First-principles data

Cd2HgZnSe4 [Cm], +0.8% biaxial strain in the (001) plane by PBEsol → lowest zone-center optical phonon frequency (negative if imaginary) 25.29 cm-1
BaGd2O3 [P-3m1] by PBEsol (remark: not the ground state) → density of states N(E) averaged over approximately EF ± 0.2 eV 0.573 states/eV per atom, spin polarization near the Fermi level -48.17 %, G_VRH 72.80 GPa, Young's modulus (Voigt–Reuss–Hill average) 180.7 GPa, elastic modulus C11 211.3 GPa, elastic modulus C12 59.05 GPa
Ga1 Si1 Zr6 [Pm3̄, cubic] by HSE06 (remark: without LO-TO splitting) → highest Γ-point phonon frequency 251 cm-1
Ga1 In1 Te2 [R3̄m, rhombohedral] by PBEsol → V/N 26.8 Å³/atom
Bi2 Cs1 Li5 [P3m1, trigonal] by PET-MAD-S 1.6 (machine-learned potential) → lowest zone-center optical phonon frequency (negative if imaginary) 25.28 cm-1
Al1 Ga3 N1 Sb3 [Pmm2, orthorhombic] by r2SCAN → lattice parameter a 3.979 Å, unit-cell parameter b 8.270 Å, lattice parameter c 5.599 Å, density 5.547 g cm⁻³, mean distance to the closest neighbouring atom 2.307 Å, average nearest-neighbor distance around Sb (CN = 4) 2.633 Å
Ge1 S2 Sn1 Te2 [P3m1, trigonal] by rVV10 → density of states N(E) averaged over approximately EF ± 0.2 eV 0.526 states/eV per atom, G_VRH 8.92 GPa, Young's modulus (Voigt–Reuss–Hill average) 24.56 GPa, elastic modulus C11 64.89 GPa, elastic modulus C12 39.34 GPa, elastic modulus C13 21.33 GPa
Cd1 Ir2 Sn2 [P3̄m1, trigonal] by HISS (remark: without LO-TO splitting) → highest Γ-point phonon frequency 205 cm-1